Simulation summary

A Zn atom (bonded to 4 O; 2.93 Å from the defect) at interstitial H (charge +1; as a hydroxyl; nearest metals Zn at 2.4 Å, Ga at 2.5 Å, In at 2.8 Å, In at 2.9 Å and Zn at 2.9 Å) in amorphous InGaZnO$_4$ (a-InGaZnO$_4$) was studied in LAK on r²SCAN geometries (remark: such values missed their lab check; a learned potential made the glass; includes a lasting rearrangement of the glass), where its C_Q(⁶⁷Zn) equals 16.3 MHz.